First-principles data

With transition-state theory on r²SCAN+rVV10, we obtain for the reaction Ru(acac)2(CO)2 → Ru(acac)(CO)2* + acac* (Ru(acac)2(CO)2 = bis(acetylacetonato)dicarbonylruthenium) at a full inhibitor layer of butanethiol (bound by BuSH → C4H9S* + ½ H2; 5.7 per nm²), less one molecule per cell, on pristine Ru(0001) (1.57 nm² cell, gas at 10 Pa) (remark: not checked against measurements; from a constrained structure, not a true saddle; with estimated vibrations) a log₁₀ of the Arrhenius prefactor for the surface reaction starting from the adsorbed state, in s⁻¹, at 250 °C of 11.4 and a log k (base 10, k in s⁻¹) for the surface reaction from the adsorbed state at 250 °C of -26.9.
With HSE06-D3(BJ)//r²SCAN+rVV10, we obtain for the reaction Cl* + MoOCl4 → MoOCl5* (bound by one of its O in the place of that Cl) on α-cristobalite SiO2(101) surface with 4.9 Cl atoms per nm² (1.63 nm² cell) (remark: r2SCAN+rVV10 missed its lab check on barriers) an activation barrier from the adsorbed state of 1.51 eV and a transition-state energy relative to the separated reactants of 0.91 eV.
With transition-state theory on r²SCAN+rVV10, we obtain for bis(ethylcyclopentadienyl)ruthenium adsorbed on a full inhibitor layer of aniline (bound by aniline → C6H6N* + ½ H2; 3.5 per nm²), less one molecule per cell, on O-precovered W(110) (θ = 0.5 ML, threefold hollows, 2×1 structure) (1.70 nm² cell, gas at 10 Pa) (remark: not checked against measurements; with estimated vibrations) a log10(θ) at adsorption-desorption equilibrium for the intact molecule, 250 °C, reactions ignored of -3.7.
Calculations on tetrakis(dimethylamido)hafnium adsorbed on a full inhibitor layer of aniline (bound by aniline → C6H6N* + H*; 1.7 per nm²), less one molecule per cell, on bare amorphous HfO2 substrate (1.19 nm² cell) with transition-state theory on optB88-vdW//r²SCAN+rVV10 (remark: not checked against measurements; one patch of a glass that a learned potential made; the reference layer relaxed to a lower form; with estimated vibrations) yield an Arrhenius E_a for molecular desorption at 250 °C of 2.89 eV, a log10(k_des/s⁻¹) for molecular desorption at 150 °C of -11.5, a log10(k_des/s⁻¹) for molecular desorption at 250 °C of -4.9 and a log10(k_des/s⁻¹) for molecular desorption at 350 °C of -0.4.